Simulation summary

| Formula | Symmetry | Functional | Phonon contribution to the Helmholtz free energy (T = 50 K) [meV per atom] | Phonon contribution to the Helmholtz free energy (T = 100 K) [meV per atom] | Phonon contribution to the Helmholtz free energy (T = 200 K) [meV per atom] | Phonon contribution to the Helmholtz free energy (T = 298 K) [meV per atom] | Phonon contribution to the Helmholtz free energy (T = 600 K) [meV per atom] | Phonon contribution to the Helmholtz free energy (T = 1000 K) [meV per atom] |
|---|---|---|---|---|---|---|---|---|
| Bi2 Cl3 Fe1 O7 Se2 | #11 | r2SCAN+U+rVV10 | 53 | 50 | 35 | 12 | -97 | -299 |
| vanadium tetraphosphide (VP4) | #15 | r2SCAN | 57 | 56 | 48 | 31 | -57 | -231 |
| Cu2MgSnTe4 | P-42m | r2SCAN+rVV10 | 23 | 16 | -10 | -48 | -207 | -478 |
| Cu1 In4 S8 Sn1 | #160 | r2SCAN | 33 | 28 | 9 | -21 | -154 | -391 |
| C14 MgZn2 | - | r2SCAN | 29 | 25 | 5 | -25 | -162 | -403 |
| lanthanum strontium aluminate (SrLaAlO4) | #107 | r2SCAN | 62 | 60 | 51 | 34 | -55 | -228 |
| In3Te2Se | I4/mmm | r2SCAN+rVV10 | 14 | 5 | -28 | -73 | -256 | -560 |
| half-Heusler ZrCoAs | - | r2SCAN | 37 | 35 | 22 | -3 | -118 | -331 |
| Ru3 W1 | #194 | r2SCAN | 31 | 29 | 11 | -16 | -145 | -375 |
| CuBC4N4 | P-43m | r2SCAN | 115 | 113 | 102 | 85 | 1 | -158 |
| CaCuMg30O32 | P4/mmm | r2SCAN | 73 | 72 | 68 | 57 | -12 | -159 |
| Ir1 O6 Ru1 Sr1 | #149 | r2SCAN | 66 | 64 | 54 | 36 | -53 | -227 |